DFT results

Task: estimate the r2SCAN result for NiSn<sub>4</sub> (space group P4/mmm).
Answer: average Bader charge of Ni -0.41 e and average Bader charge of Sn 0.10 e

Q: What does r²SCAN+U give for Sr4CaYCu4Co2O14 (space group C2/m)?
A: The average Bader charge of Sr is 1.62 e, the average Bader charge of Ca is 1.58 e, the average Bader charge of Y is 2.23 e, the average Bader charge of Cu is 1.10 e, the average Bader charge of Co is 1.55 e and the average Bader charge of O is -1.27 e.

Q: What does r2SCAN give for V<sub>2</sub>FeRuSb<sub>2</sub> (space group Pm)?
A: The average Bader charge of V is 1.06 e, the average Bader charge of Fe is -0.55 e, the average Bader charge of Ru is -1.10 e and the average Bader charge of Sb is -0.24 e.

Q: What does r²SCAN+U give for AmTiSiO<sub>5</sub> (space group Cc)?
A: The average Bader charge of Am is 2.01 e, the average Bader charge of Ti is 2.21 e, the average Bader charge of Si is 3.31 e and the average Bader charge of O is -1.50 e.

Q: What does r²SCAN+rVV10 give for Ag<sub>2</sub>Ge<sub>3</sub>Te<sub>4</sub> (space group C2/m)?
A: The average Bader charge of Ag is 0.14 e, the average Bader charge of Ge is 0.46 e and the average Bader charge of Te is -0.42 e.

Q: What does r²SCAN+rVV10 give for C<sub>16</sub>H<sub>10</sub>N<sub>2</sub>O<sub>3</sub> (space group P-1)?
A: The average Bader charge of C is 0.26 e, the average Bader charge of H is 0.09 e, the average Bader charge of O is -1.19 e and the average Bader charge of N is -0.79 e.

Task: estimate the r2SCAN result for LaPt<sub>3</sub>P (space group I4mm).
Answer: average Bader charge of La 1.70 e, average Bader charge of Pt -0.58 e and average Bader charge of P 0.05 e

Task: estimate the r2SCAN result for MoNi9Si2 (space group P4/mmm).
Answer: average Bader charge of Mo 0.77 e, average Bader charge of Ni -0.17 e and average Bader charge of Si 0.38 e

Q: What does r²SCAN+rVV10 give for Li<sub>2</sub>PbPdCl<sub>8</sub> (space group P-1)?
A: The average Bader charge of Li is 0.91 e, the average Bader charge of Pb is 1.37 e, the average Bader charge of Pd is 1.04 e and the average Bader charge of Cl is -0.53 e.

Task: estimate the r2SCAN result for Cu6AuGe2 (space group Immm).
Answer: average Bader charge of Cu 0.10 e, average Bader charge of Au -0.45 e and average Bader charge of Ge -0.06 e

Q: What does r2SCAN give for KIr<sub>2</sub>As<sub>2</sub> (space group I4/mmm)?
A: The average Bader charge of K is 0.80 e, the average Bader charge of Ir is -0.38 e and the average Bader charge of As is -0.02 e.

Q: What does r²SCAN+rVV10 give for KTa<sub>2</sub>Cl<sub>11</sub> (space group P-1)?
A: The average Bader charge of K is 0.88 e, the average Bader charge of Ta is 2.59 e and the average Bader charge of Cl is -0.55 e.

Q: What does r²SCAN+rVV10 give for Zn2GaCr3Te8 (space group R-3m)?
A: The average Bader charge of Zn is 0.58 e, the average Bader charge of Ga is 0.78 e, the average Bader charge of Cr is 1.04 e and the average Bader charge of Te is -0.63 e.

Task: estimate the r2SCAN result for Au<sub>2</sub>AgGe (space group Fm-3m).
Answer: average Bader charge of Au -0.34 e, average Bader charge of Ag 0.26 e and average Bader charge of Ge 0.43 e

Task: estimate the r²SCAN+U result for LaCuFeO<sub>4</sub>(O<sub>2</sub>) (space group P1).
Answer: average Bader charge of La 2.19 e, average Bader charge of Cu 1.25 e, average Bader charge of Fe 1.86 e and average Bader charge of O -0.88 e

Q: What does r2SCAN give for tin(II) oxysulfate (space group P-42<sub>1</sub>c)?
A: The average Bader charge of Sn is 1.49 e, the average Bader charge of S is 4.06 e and the average Bader charge of O is -1.41 e.

Q: What does r²SCAN+rVV10 give for Na2LiCaCl5 (space group Cmc21)?
A: The average Bader charge of Na is 0.90 e, the average Bader charge of Li is 0.90 e, the average Bader charge of Ca is 1.58 e and the average Bader charge of Cl is -0.85 e.

Q: What does r²SCAN+rVV10 give for Y<sub>8</sub>AsTe<sub>3</sub>S<sub>3</sub> (space group R-3m)?
A: The average Bader charge of Y is 1.54 e, the average Bader charge of As is -2.01 e, the average Bader charge of Te is -1.54 e and the average Bader charge of S is -1.90 e.

Q: What does r2SCAN give for ZrMoSb<sub>4</sub> (space group Cm)?
A: The average Bader charge of Zr is 1.42 e, the average Bader charge of Mo is 0.37 e and the average Bader charge of Sb is -0.45 e.

Task: estimate the r2SCAN result for La<sub>6</sub>ScGe<sub>2</sub>S<sub>14</sub> (space group P3).
Answer: average Bader charge of La 1.94 e, average Bader charge of Sc 1.80 e, average Bader charge of Ge 1.35 e and average Bader charge of S -1.15 e

Q: What does r2SCAN give for MgPtAl<sub>3</sub> (space group P2<sub>1</sub>/m)?
A: The average Bader charge of Mg is 1.51 e, the average Bader charge of Pt is -4.43 e and the average Bader charge of Al is 0.97 e.

Q: What does r2SCAN give for K<sub>2</sub>MgCr<sub>2</sub>O<sub>8</sub>·2H<sub>2</sub>O (space group P-1)?
A: The average Bader charge of K is 0.88 e, the average Bader charge of Mg is 1.78 e, the average Bader charge of Cr is 2.19 e, the average Bader charge of O is -1.05 e and the average Bader charge of H is 0.64 e.

Task: estimate the r²SCAN+rVV10 result for CaHg<sub>3</sub>Cl<sub>8</sub> (space group Cm).
Answer: average Bader charge of Ca 1.60 e, average Bader charge of Hg 0.93 e and average Bader charge of Cl -0.55 e

Task: estimate the r2SCAN result for Ag2TeS3 (space group Cc).
Answer: average Bader charge of Ag 0.45 e, average Bader charge of Te 1.20 e and average Bader charge of S -0.70 e

Q: What does r2SCAN give for KEr2CuSe4 (space group Cmcm)?
A: The average Bader charge of K is 0.81 e, the average Bader charge of Er is 1.90 e, the average Bader charge of Cu is 0.33 e and the average Bader charge of Se is -1.24 e.

Q: What does r²SCAN+rVV10 give for Sr<sub>2</sub>SnBi<sub>2</sub> (space group P4/mbm)?
A: The average Bader charge of Sr is 1.37 e, the average Bader charge of Sn is -0.54 e and the average Bader charge of Bi is -1.10 e.

Task: estimate the r2SCAN result for Ti2MnSi3 (space group P63/mmc).
Answer: average Bader charge of Ti 1.22 e, average Bader charge of Mn -0.39 e and average Bader charge of Si -0.68 e

Task: estimate the r2SCAN result for ScMgRhIn<sub>3</sub> (space group Pmma).
Answer: average Bader charge of Sc 1.48 e, average Bader charge of Mg 1.55 e, average Bader charge of Rh -1.59 e and average Bader charge of In -0.48 e

Q: What does r2SCAN give for α-tellurium dioxide (space group P4<sub>1</sub>2<sub>1</sub>2)?
A: The average Bader charge of Te is 2.47 e and the average Bader charge of O is -1.24 e.

Q: What does r2SCAN give for Rb<sub>2</sub>CdH<sub>4</sub> (space group Pnma)?
A: The average Bader charge of Rb is 0.81 e, the average Bader charge of Cd is 0.49 e and the average Bader charge of H is -0.53 e.

Q: What does r²SCAN+U+rVV10 give for Rb<sub>2</sub>Fe<sub>2</sub>I<sub>7</sub> (space group Cm)?
A: The average Bader charge of Rb is 0.85 e, the average Bader charge of Fe is 1.06 e and the average Bader charge of I is -0.55 e.

Task: estimate the r2SCAN result for Y<sub>2</sub>CuGa<sub>3</sub> (space group P3m1).
Answer: average Bader charge of Y 1.62 e, average Bader charge of Cu -0.83 e and average Bader charge of Ga -0.80 e